First-principles data

the gas-phase dissociation HfCp2F2⁺ → HfCpF2⁺ + Cp was studied in ωB97M-V//ωB97X-D3(BJ) (remark: not checked against measurements), where its dissociation energy at 0 K equals 2.35 eV.
Within r2SCAN-D4/SMD//B3LYP-D4 with 12 explicit outer waters, the ligand exchange [Co(H$_{2}$O)$_{6}$]²⁺ + C$_{2}$O$_{4}$²⁻ ⇄ [Co(C$_{2}$O$_{4}$)(H$_{2}$O)$_{4}$]⁰ + 2 H$_{2}$O in aqueous medium (ligand, in any protonation state: oxalate) (remark: the same calculation in ωB97M-V/SMD missed its lab check; the method's mean absolute error on like measurements is 1.9 log units) is found to have a log10 of the binding constant at 25 °C of 9.5.
Within transition-state theory on r2SCAN+rVV10, (cyclopentadienyl)tris(dimethylamido)hafnium adsorbed on a full inhibitor layer of butanoic acid (bound by nPrCOOH + OH* → C4H7O2* + H2O; 5.0 per nm²) on a-HfO$_{2}$ slab with 6.7 surface OH per nm² (1.19 nm² cell, gas at 10 Pa) (remark: not checked against measurements; one patch of a glass that a learned potential made; with estimated vibrations) is found to have a log10 of the equilibrium fractional coverage by the intact molecule, ignoring reactions (250 °C) of -8.6.
Within RPBE//rev-vdW-DF2, CoCp(CO)2 adsorbed on Co/Si-terminated CoSi2(110) (remark: the same calculation in rev-vdW-DF2 missed its lab check) is found to have an adsorption energy (negative if bound) of -0.28 eV and a formation energy (against Co(s), CH4(g), H2O(g) and H2(g)) of 10.17 eV.
Within DFT (LDA), wurtzite AlN with Lu on 33.3% of the cation sites (stress-free, one quasi-random Al32Lu16N48 cell) is found to have a longitudinal sound speed along c at open circuit of 6.48 km/s.
Cu on the Si site at the (114)[1-10] symmetric tilt grain boundary in C11b WSi$_{2}$ (most stable site, one solute atom per 0.82 nm²) was studied in DFT (r2SCAN), where its shortest Cu-Si distance from the solute equals 2.24 Å, its shortest Cu-W distance from the solute equals 2.62 Å, its Bader charge of the Cu solute equals -0.39 e and its Voronoi volume of the Cu solute equals 13.1 Å³.
Within DFT (r2SCAN), a Ga atom (bonded to 4 O; 3.69 Å from the defect) at an O vacancy holding one H (charge -1; as H on metal; the missing O was bonded to 2 In and 1 Ga; nearest metals In at 1.8 Å, In at 2.1 Å, Ga at 2.1 Å, In at 3.7 Å and Ga at 3.7 Å) in In-Ga-O in the amorphous phase (In:Ga at. ratio 1:1) (remark: not checked against measurements; a learned potential made the glass; metals trap two of the electrons, and in HSE06 such forms are almost never as stable as charge +1; without the cell's charged background, about 0.2 eV higher per unit of positive charge; with the core hole its sign may differ) is found to have an initial-state Ga 1s binding-energy shift (relative to its element's mean in the defect-free film) of -0.13 eV and an initial-state Ga 1s binding-energy shift (relative to the same atom without the defect) of 0.11 eV.
Within rev-vdW-DF2, the reaction BH2F* → BHF* + H* on Rh(211) (remark: not checked against measurements) is found to have a reaction energy (each species adsorbed separately) of 0.50 eV.
a pair of neutral Rb and Xe atoms in vacuum (lowest electronic state found, spin-unrestricted) was studied in scalar-relativistic LDA (remark: unlike r2SCAN's), where its net number of unpaired spins (0.5 Å apart) equals 3 and its net number of unpaired spins (1.1 Å apart) equals 1.
the reactant complex (RC) for the ligand-exchange reaction PtF6 + AlCl3 → PtClF5 + AlCl2F in the gas phase (triplet multiplicity) was studied in ωB97X-D3(BJ), where its Al-F distance (bond that the reaction forms) equals 1.78 Å and its Al-F Mayer bond order (bond that the reaction forms) equals 0.77.
polar orthorhombic (Pca21) HfO2 with Zn on 9.38% of the cation sites and compensating vacancies on 4.69% of the O sites (stress-free, one quasi-random Hf29Zn3O61 cell) was studied in DFT (LDA) (remark: not checked against measurements), where its mean optical permittivity equals 5.07.
Within DFT (r2SCAN), NiAs-type IrSn (remark: not checked against measurements) is found to have a Fermi surface area summed over both spins of 27.4 Å⁻², a mean Fermi velocity of 9.48 ×10⁵ m/s and a density of states at the Fermi level of 0.366 states/(eV atom).
Within ωB97M-V/SMD//B3LYP-D4, the aqueous cleavage of the Si-O bond of Si(OH)3-OSiF3 (a cluster model of SiO2) by HF (3 further explicit waters, etchant at 1 mol/L, associative path) (remark: this method missed its lab check) is found to have a gas-phase electronic part of the Gibbs energy barrier at 25 °C of -9.6 kJ/mol, a continuum solvation part of the Gibbs energy barrier at 25 °C of -10.8 kJ/mol, a zero-point part of the Gibbs energy barrier at 25 °C of 6.7 kJ/mol, a thermal enthalpy part of the Gibbs energy barrier at 25 °C of -1.9 kJ/mol and an entropic (-TΔS) part of the Gibbs energy barrier at 25 °C of 56.4 kJ/mol.
Within transition-state theory on rev-vdW-DF2//r2SCAN+rVV10, MoO2Cl2 adsorbed on a full inhibitor layer of acetic acid (bound by AcOH + OH* → C2H3O2* + H2O; 4.5 per nm²) on m-ZrO$_{2}$(-111) hydroxylated with 4.5 bridging OH nm⁻² (1.33 nm² cell) (remark: not checked against measurements; with estimated vibrations) is found to have a Arrhenius activation energy of molecular desorption (400 °C) of 1.29 eV, a log10 of the rate constant of molecular desorption in s⁻¹ (250 °C) of 6.2, a log10 of the rate constant of molecular desorption in s⁻¹ (400 °C) of 9.0 and a log10 of the rate constant of molecular desorption in s⁻¹ (550 °C) of 10.8.
Within HSE06 on r2SCAN geometries, an H atom (neighbours Zn at 1.67 Å (which has 3 O), Zn at 1.68 Å (3 O); nearest O at 2.89 and 2.90 Å) at an O vacancy holding one H (charge +1; as H on metal; the missing O was bonded to 4 Zn; nearest metals Zn at 1.7 Å, Zn at 2.1 Å, Zn at 2.8 Å, Zn at 3.2 Å and Zn at 3.6 Å) in amorphous Ga-Zn oxide (Ga:Zn = 1:5) (remark: such values missed their lab check, which had only other elements; a learned potential made the glass; includes a lasting rearrangement of the glass) is found to have a quadrupole coupling C_Q of ²H of 0.067 MHz and a field-gradient asymmetry η of 0.41.
Within RPBE//rev-vdW-DF2, the reaction MoF5* → MoF4* + F* on Mo(111) (remark: it probably has a faster way to split; no saddle, as the path falls straight to the products; a reactant or product has no intact minimum; further bonds break past the saddle) is found to have an energy of the proposed path's top above the adsorbed reactant of 0.15 eV and an energy of the proposed path's top relative to the gas-phase reactant of -3.31 eV.
Within HSE06 (partly with r2SCAN force constants) + T-matrix and Boltzmann transport, a substitutional palladium atom (Pd$_{\mathrm{C}}$) in C (Fd-3m) (charge +2, no free-carrier scattering) (remark: the same calculation in r2SCAN missed its lab check on dopants that give free carriers; from a small supercell, whose images affect the defect strongly) is found to have a threshold defect concentration (lowering the lattice thermal conductivity at 300 K by 10%) of 1.4e+18 cm⁻³ and a threshold defect concentration (lowering the lattice thermal conductivity at 300 K by 50%) of 2.1e+19 cm⁻³.
sulfur at the coincidence-lattice interface of iridium (111) with the aluminum-terminated (0001) face of α-phase Al$_{2}$O$_{3}$ (one solute atom per 0.77 nm², matched at 3:1 surface cells, rotated by 30°, Al2O3 strained by -1.1% and -1.1%) was studied in RPBE (remark: not checked against measurements; an idealized interface, with no sites tried inside the Al2O3; the cell's two interfaces act on each other across the thin layer), where its segregation energy from a substitutional site in bulk Ir (negative if bound) (most stable site) equals -1.42 eV.
A Ga atom (neighbours O at 1.88, 1.94, 1.95 and 2.31 Å; nearest metal In at 2.93 Å; 1.95 Å from the defect) with the most spin in its sphere at an O vacancy holding one H (charge 0; as H on metal; the missing O was bonded to 1 In and 2 Ga; nearest metals Ga at 1.9 Å, In at 2.1 Å, Ga at 2.1 Å, Ga at 3.1 Å and Ga at 3.6 Å) in In-Ga-O in the amorphous phase (In:Ga at. ratio 1:5) was studied in HSE06 on r2SCAN geometries (remark: a learned potential made the glass; this form is never the stable one in HSE06), where its net s spin on the atom (in its PAW sphere) equals 0.117 electrons, its net p spin on the atom (in its PAW sphere) equals 0.087 electrons and its net d spin on the atom (in its PAW sphere) equals 0.010 electrons.
Within r2SCAN+rVV10, monoclinic P21/c ZrO$_{2}$ co-doped with In (6.25%) and Ta (6.25%) on the cation sublattice (stress-free, one quasi-random Zr28In2Ta2O64 cell) is found to have a density of 6.202 g/cm³ and an effective polar phonon frequency of 344 cm-1.
Within r2SCAN+rVV10, t-phase ZrO$_{2}$ (space group P42/nmc) with 6.25 cation% Al and 6.25 cation% Ta (clamped to the polar phase's (001) plane at 0% biaxial strain, in its own lowest orientation, one quasi-random Zr28Al2Ta2O64 cell) (remark: the tetragonal cell is distorted, and is tetragonal only on average) is found to have a mean Born effective charge of Al of 3.27 e, a mean Born effective charge of Zr of 5.38 e, a mean Born effective charge of Ta of 6.34 e and a mean Born effective charge of O of -2.65 e.
CH$_{3}$CHCH* dissociation to CH$_{3}$CCH* + H* on Ni-terminated δ-Ni$_{2}$Si(100) (cell axes ordered b < a < c) was studied in rev-vdW-DF2 (remark: this method missed its lab check), where its activation barrier from the adsorbed reactant equals 1.05 eV.
the gas-phase reaction Ni(CO)3(PEt3) → Ni(CO)2(PEt3) + CO was studied in a collision-limit estimate on ωB97M-V//PBE0-D3(BJ) (remark: not checked against measurements; unsure, as CCSD(T) disagrees), where its log10 of an upper bound on the high-pressure rate constant in s⁻¹ (200 °C) equals 6.7, its log10 of an upper bound on the high-pressure rate constant in s⁻¹ (300 °C) equals 8.8 and its log10 of an upper bound on the high-pressure rate constant in s⁻¹ (400 °C) equals 10.4.
Within DFT (r2SCAN), La,F-codoped polar orthorhombic HfO$_{2}$ (Pca2₁) with La on 6.25% of cation sites and F on 3.12% of anion sites (stress-free, one quasi-random Hf30La2O62F2 cell, single domain, axis 1 the long one and 3 along the polarization as counted from fluorite) (remark: not checked against measurements) is found to have an elastic constant C44 of 89 GPa, an elastic constant C55 of 79 GPa and an elastic constant C66 of 119 GPa.
Ge-Si bond breaking by NH$_{3}$(aq) in SiGe modeled as a GeH$_{2}$(SiH$_{3}$)-SiH$_{3}$ cluster (3 further explicit waters, etchant at 1 mol/L, direct path with no adduct) was studied in ωB97M-V/SMD//B3LYP-D4 (remark: this method missed its lab check), where its electronic energy of the reactant complex relative to the separated reactants equals -23.2 kJ/mol, its electronic energy of the intermediate relative to the separated reactants (with the bond broken and a new group on the center) equals 104.1 kJ/mol, its electronic energy of the second transition state relative to the separated reactants (2 H transfers) equals 131.7 kJ/mol and its electronic energy of the product complex relative to the separated reactants equals -2.9 kJ/mol.
Within r2SCAN+rVV10//rev-vdW-DF2, the splitting of surface-bound SiBrN(CH$_{3}$)$_{2}$ into surface-bound N(CH$_{3}$)$_{2}$ and SiBr on the Si-terminated (210) face of TiSi (b shortest, a longest) (remark: not checked against measurements) is found to have a reaction energy (each species adsorbed separately) of 0.62 eV.
amorphous Mo50Al50 (melt-quenched, atoms at rest) was studied in r2SCAN + Kubo-Greenwood on PBEsol geometries (remark: this method missed its lab check on glasses; a learned potential made the glass), where its residual resistivity equals 191 μΩ cm.
Within optB88-vdW on rev-vdW-DF2 geometries, an ordered monolayer of the carboxylic acid C12H24O2 (R-COOH → RCOO* + ½ H2, R = undecyl) on (111) face of bare copper (remark: this kind of calculation missed its lab check) is found to have a packing density with the lowest energy per molecule (out of 3.64, 4.55 and 5.21) of 4.55 molecules/nm².
the short-circuited Mo(110)/Pca2_1-Hf$_{0.5}$Zr$_{0.5}$O$_{2}$(001)/Mo(110) heterostructure (8 cation planes thick, ordered alloy, bcc Mo strained to fit the film, abrupt single-domain model, polarization counted from cubic fluorite, with La in place of all the outermost cations and 1/2 O removed for each outermost cation at its top interface, polarized away from the top interface) was studied in RPBE on r2SCAN+rVV10 geometries (remark: not checked against measurements), where its out-of-plane electric field in the film (negative if it opposes the polarization) equals -4.3 MV/cm.
Within r2SCAN with HSE06 band edges, Ti on Si's site in HfSiO4 (I41/amd) (remark: a further charge may be stable; this method missed its lab check) is found to have a highest stable charge of 0.00 e.
the gas-phase reaction EtCpH → EtCp + H (EtCpH: 1-ethylcyclopentadiene) was studied in r2SCAN+rVV10//PBE0-D3(BJ) (remark: not checked against measurements), where its reaction enthalpy at 298 K equals 317.7 kJ/mol.
gaseous Ir(cod) (name: (1,5-cyclooctadiene)iridium) was studied in ωB97M-V//ωB97X-D3(BJ) (remark: not checked against measurements), where its vertical ionization energy equals 5.90 eV, its adiabatic ionization energy equals 5.85 eV, its vertical electron affinity equals 0.28 eV, its adiabatic electron affinity equals 0.38 eV and its anion vertical detachment energy equals 0.41 eV.